* diamond (carbon), Cl interstitial defect: DD-RSH-CAM (remark: a lower state may be missing; this method missed its lab check) (+/0) donor level above the valence band 2.10 eV, donor ionization energy (+/0) 3.46 eV, acceptor ionization energy (0/-) 3.22 eV, (0/-) acceptor level below the conduction band 2.34 eV
* wurtzite aluminium nitride (P6₃mc), Ge replacing Al, net spin 0 μB at charge +1 and 1 μB at charge 0: HISS (remark: one charge is never the lowest (negative U); this method missed its lab check) (+/0) donor level above the valence band 5.93 eV, donor ionization energy (+/0) 0.69 eV
* vanadium on Mo's site in free-standing monolayer MoS2 (2H) under 4% biaxial tension: HSE06 (remark: such values missed their lab check) acceptor ionization energy (0/-) 0.63 eV, (0/-) acceptor level below the conduction band 0.65 eV, ε(0/-1) vs. vacuum -5.52 eV
* free-standing 2H-WS₂ monolayer with Y at the W site: dielectric-dependent range-separated hybrid r2SCAN (remark: such values missed their lab check) (-/2-) double acceptor level above the valence band 2.39 eV, (-/2-) double acceptor level below the conduction band 0.54 eV, ε(-1/-2) vs. vacuum -4.04 eV
* quartz (silicon(IV) oxide) (P3₂21), O vacancy next to B replacing Si, in its lowest form at each charge: DD-r2SCAN (remark: its two charges lie on unlike sites or axes; not checked against measurements) (+/0) donor level above the valence band 6.41 eV, pressure coefficient of the energy separation from the VBM up to the (+1/0) level 6 meV/GPa, ∂(E_CBM − ε(+1/0))/∂P 123 meV/GPa
* wurtzite beryllium monoxide, Si interstitial defect: DD-RSH-CAM (remark: a lower state may be missing; the host's gap may be too wide; this method missed its lab check) (4+/2+) transition level above the valence band 5.36 eV, (4+/2+) transition level below the conduction band 6.32 eV, (2+/0) transition level above the valence band 7.63 eV, (2+/0) transition level below the conduction band 4.04 eV, acceptor ionization energy (0/-) 7.99 eV, (0/-) acceptor level below the conduction band 3.68 eV
* monoclinic ZrO2 (P21/c), Mo on Zr's site, net spin 1 μB at charge +1 and 2 μB at charge 0: r2SCAN (remark: this method missed its lab check) (+/0) donor level above the valence band 2.11 eV, donor ionization energy (+/0) 2.04 eV
* substitutional O on the P site in freestanding single-layer black phosphorus: HSE06 (remark: such values missed their lab check) acceptor ionization energy (0/-) 1.09 eV, (0/-) acceptor level below the conduction band 0.50 eV, ε(0/-1) vs. vacuum -4.37 eV
* freestanding monolayer h-BN with Pt substituted at the N site: dielectric-dependent range-separated hybrid r2SCAN (remark: such values missed their lab check) (+/0) donor level above the valence band 3.22 eV, ε(+1/0) vs. vacuum -4.63 eV, acceptor ionization energy (0/-) 6.41 eV, ε(0/-1) vs. vacuum -1.44 eV
* hexagonal lanthanum sesquioxide (P-3m1), Zr replacing La, net spin 0 μB at charge +1 and 1 μB at charge 0, in a metastable form at charge +1: HSE06 (+/0) donor level above the valence band 4.74 eV, donor ionization energy (+/0) 0.50 eV
* diamond-cubic Ge (Fd-3m), Co on Ge's site, net spin 1 μB at charge 0 and 2 μB at charge -1: r2SCAN (remark: may be a broken-symmetry spin state; depends on the cell's size; this method missed its lab check) acceptor ionization energy (0/-) 0.16 eV, (0/-) acceptor level below the conduction band 0.29 eV; vs observed: Ge (Fd-3m): defect level above the valence band 0.25 eV (for Co, deep acceptor), defect level below the conduction band 0.3 eV (for Co, acceptor)
* wurtzite gallium mononitride, N vacancy, in its lowest form at each charge: HSE06 (remark: not checked against measurements) (3+/+) transition level above the valence band 0.37 eV, pressure coefficient of the energy separation from the VBM up to the (+3/+1) level -41 meV/GPa, ∂(E_CBM − ε(+3/+1))/∂P 79 meV/GPa
* C-for-S substitution in a freestanding 1T-phase ZrS₂ monolayer: HSE06 (remark: one charge is never the lowest in HSE06 (negative U); such values missed their lab check) (2+/+) double donor level above the valence band 0.94 eV, (2+/+) double donor level below the conduction band 1.11 eV, ε(+2/+1) vs. vacuum -6.17 eV, (-/2-) double acceptor level above the valence band 1.08 eV, (-/2-) double acceptor level below the conduction band 0.97 eV, ε(-1/-2) vs. vacuum -6.03 eV
* N on O's site in amorphous In-Zn oxide (In:Zn = 2:1), at an O site originally bonded to Zn at 2.09 Å, In at 2.15 Å, In at 2.17 Å, In at 2.21 Å: r2SCAN (remark: a learned potential made the glass; not checked against measurements, and a related check on crystals missed; one site in one model; in a larger cell the conduction band may take its electrons) (+/-) transition level above the valence band 0.64 eV
* Ti on W's site beside O on Se's site in free-standing monolayer 2H-WSe2: dielectric-dependent range-separated hybrid r2SCAN (remark: such values missed their lab check) acceptor ionization energy (0/-) 0.99 eV, (0/-) acceptor level below the conduction band 1.58 eV, ε(0/-1) vs. vacuum -4.77 eV, (-/2-) double acceptor level above the valence band 2.01 eV, (-/2-) double acceptor level below the conduction band 0.57 eV, ε(-1/-2) vs. vacuum -3.76 eV
* rhombohedral ZnInGaO₄ (IGZO) (R3m), Ta replacing In: r2SCAN with HSE06 band edges + a hydrogenic model with r2SCAN's band mass (remark: spin-orbit coupling matters here, and is left out; less sure for a partly filled d or f shell; the host's gap may be too narrow) (2+/+) double donor level above the valence band 2.92 eV, (2+/+) double donor level below the conduction band 0.11 eV, (+/0) donor level above the valence band 3.00 eV, donor ionization energy (+/0) 0.03 eV
* substitutional N on the O site in amorphous Ga-Zn-O (Ga:Zn = 1:5), at an O site originally bonded to Zn at 1.90 Å, Zn at 1.95 Å, Zn at 1.99 Å, Zn at 2.06 Å: HSE06 (remark: a learned potential made the glass; not checked against measurements, and a related check on crystals missed; one site in one model) (+/-) transition level above the valence band 1.27 eV
* interstitial oxygen in amorphous indium gallium zinc oxide (In:Ga:Zn = 1:1:4), at a site where it rests at charge 0 as a peroxide ion, with O bonded to Zn at 2.02 Å, Zn at 2.06 Å, In at 2.62 Å, and O bonded to Zn at 2.03 Å, Zn at 2.05 Å, Zn at 2.10 Å: r2SCAN (remark: a learned potential made the glass; not checked against measurements, and a related check on crystals missed; one site in one model) (0/2-) transition level above the valence band 0.63 eV
* 1T-SnSe₂ (monolayer, free-standing), defect: Bi adatom: dielectric-dependent range-separated hybrid r2SCAN (remark: a shallow level, mostly set by the cell's size; depends on the cell's size; such values missed their lab check) (+/0) donor level above the valence band 1.61 eV, donor ionization energy (+/0) 0.75 eV, ε(+1/0) vs. vacuum -5.44 eV
* β-trisilicon tetranitride, Ti replacing Si, in its lowest form at each charge: r2SCAN (remark: not checked against measurements) (-/2-) double acceptor level above the valence band 4.74 eV, pressure coefficient of the energy separation from the VBM up to the (-1/-2) level 12 meV/GPa, ∂(E_CBM − ε(-1/-2))/∂P 2 meV/GPa
* ZB indium monophosphide, B interstitial defect: DD-RSH-CAM (remark: a lower state may be missing; this method missed its lab check) (3+/+) transition level above the valence band 0.44 eV, (3+/+) transition level below the conduction band 1.01 eV, (+/0) donor level above the valence band 1.44 eV, donor ionization energy (+/0) 0.02 eV
* cubic strontium titanium trioxide (Pm-3m), Ru replacing Ti: r2SCAN with HSE06 band edges (remark: less sure for a partly filled d or f shell; a charge may not be stable; the host's gap is unsure) (3+/2+) triple donor level above the valence band 0.76 eV, (3+/2+) triple donor level below the conduction band 2.58 eV, (2+/+) double donor level above the valence band 0.84 eV, (2+/+) double donor level below the conduction band 2.50 eV, (+/0) donor level above the valence band 2.21 eV, donor ionization energy (+/0) 1.12 eV
* sapphire (aluminum(III) oxide), Rh replacing Al, net spin 2 μB at charge +2 and 1 μB at charge +1: DD-r2SCAN (2+/+) double donor level above the valence band 1.08 eV, (2+/+) double donor level below the conduction band 9.07 eV
* monoclinic hafnium(IV) oxide, N replacing O next to Mg replacing Hf, in its lowest form at each charge: r2SCAN (remark: its two charges lie on unlike sites or axes; not checked against measurements) (+/0) donor level above the valence band 1.26 eV, pressure coefficient of the energy separation from the VBM up to the (+1/0) level -9 meV/GPa, ∂(E_CBM − ε(+1/0))/∂P 14 meV/GPa